DFT-r2SCAN predicts that Sn substituting for Al (site 2 of 2) in Al2B3As3Sb2 (C2) (1 in 10) has a lattice constant a of 5.305 Å, a lattice constant b of 27.56 Å, a lattice constant c of 3.741 Å, a mean distance from the doped site to its 4 nearest neighbours of 2.639 Å and a change in volume per atom of 1.143 %.
DFT-HSE06 predicts that a thallium-on-indium substitution (Tl<sub>In</sub>) in silver indium selenide (#166) (1 in 7) has a calculated gap between filled and empty levels of 0.151 eV.
r2SCAN+rVV10 predicts that kotulskite (PdTe) (P63/mmc) has a density of states within about 0.2 eV of the Fermi level of 0.473 states/eV per atom and a mean Fermi velocity of 5.960 10⁵ m/s.
DFT-PBEsol gives a tin-on-aluminum substitution (Sn<sub>Al</sub>) (next to 4 Rh and 4 Ru) in Al<sub>4</sub>RhRu<sub>3</sub> (#123) (1 in 16) (remark: doubtful) a density of states within about 0.4 eV of the Fermi level of 0.556 states/eV per atom.
DFT-PBEsol predicts that a bismuth-on-molybdenum substitution (Bi<sub>Mo</sub>) (site 2 of 5) in Mo<sub>5</sub>WTa<sub>2</sub>N<sub>8</sub> (#156) (5% Bi) has a density of states within about 0.4 eV of the Fermi level of 0.385 states/eV per atom.
DFT-HSE06 gives a (11-20)-oriented NaKPH surface (#156) (12.4 Å film) a calculated band gap of 1.57 eV.
DFT-HSE06 gives In substituting for B (next to 1 As and 3 P) in Al3B3P4As2 (Cm) (1 in 6) a lattice constant a of 19.07 Å, a lattice constant b of 3.663 Å, a lattice constant c of 6.393 Å, a mean distance from the doped site to its 4 nearest neighbours of 2.489 Å and a change in volume per atom of 6.288 %.
DFT-r2SCAN predicts that a (010)-oriented FeSrO<sub>2</sub>Cl surface (#12) (7.8 Å film) (remark: not the ground state) has a largest spin moment on one atom of 3.916 μB.